First-principles data

transition-state theory on PBEsol with r²SCAN+rVV10's prefactor run on isolated Co adatom on Cu(111) whose top layer contains Pb at a fraction of 1/4 (remark: not checked against measurements; the added element's arrangement is assumed; the prefactor is assumed, and may be tenfold off) finished: rate per path of exchange with a surface atom (25 °C) = 1.1e-06 s⁻¹, rate per path of exchange with a surface atom (100 °C) = 0.0054 s⁻¹, rate per path of exchange with a surface atom (250 °C) = 90 s⁻¹, rate per path of exchange with a surface atom (400 °C) = 20000 s⁻¹